Task: estimate the AM05 result for PbSrBiSbO6 (F-43m, #216).
Answer: CBM effective mass 0.31 m0

Task: estimate the DFT (PBEsol) result for SrSbAsO6 (P-31m, #162).
Answer: CBM effective mass 0.51 m0

Task: estimate the rSCAN result for Pb3SnS3Se (R3m, #160) (remark: doubtful).
Answer: CBM effective mass 0.14 m0

Q: What does DFT (PBEsol) give for Cd4TaNbO9 (P3c1)?
A: The CBM effective mass is 0.36 m0.

Q: What does GFN1-xTB (tight binding) give for W2Mo2SSe7 (P3m1, #156) ((0001) plane strained biaxially by +0.5%) (remark: doubtful: it relaxed to a cell whose proportions differ from the given one's by over 8%)?
A: The CBM effective mass is 0.96 m0.

Q: What does rVV10 give for C8H10P2 (P21/c) (remark: doubtful)?
A: The CBM effective mass is 1.62 m0.

Q: What does SCAN give for SiGeS4 (I-4)?
A: The CBM effective mass is 1.05 m0.

Task: estimate the r²SCAN+D3(BJ) result for C18H10Cl2 (P-1, #2) (at 4 gigapascals) (remark: doubtful: two programs disagree under rVV10).
Answer: CBM effective mass 4.16 m0

Q: What does DFT (r2SCAN) give for LiNbO3-type zinc metastannate?
A: The CBM effective mass is 0.22 m0.

Task: estimate the DFT (r2SCAN) result for InBiSSe2 (P3m1, #156) (remark: doubtful).
Answer: CBM effective mass 0.18 m0

Q: What does r²SCAN+rVV10 give for BiCrI6 (C2)?
A: The CBM effective mass is 1.44 m0.

Q: What does rVV10 give for C18H8N4O2 (C2/m) (remark: doubtful)?
A: The CBM effective mass is 1.32 m0.

Q: What does DFT (r2SCAN) give for MgHg2Zn2Se5 (C2221, #20)?
A: The CBM effective mass is 0.09 m0.

Task: estimate the PBEsol+D3 result for cuprite (cuprous oxide) (+4.5% [110]/[001] shear strain).
Answer: CBM effective mass 0.93 m0
Experiment gives unstrained Cu2O (Pn-3m) an electron mass of 1 m_e.

Q: What does GFN1-xTB (tight binding) give for Si2C3 (C2/m, #12)?
A: The CBM effective mass is 0.77 m0.

Task: estimate the DFT (PBEsol) result for Ca3In2O6 (I4/mmm, #139).
Answer: CBM effective mass 0.29 m0